DFT results

When S substituting for Ru at the coincidence interface of RuAl(110) with N-terminated TiN(111) (one solute atom per 1.64 nm², matched at 13:21 surface cells, rotated by 11.3°, TiN strained by 1.7% and -1.2%) is calculated with r²SCAN (remark: not checked against measurements; an idealized interface, with no sites tried inside the TiN; the host has moments that may be an artifact), the ΔEFS of a substitutional solute, bulk RuAl site to RuAl fracture surface (negative if bound) is -2.83 eV.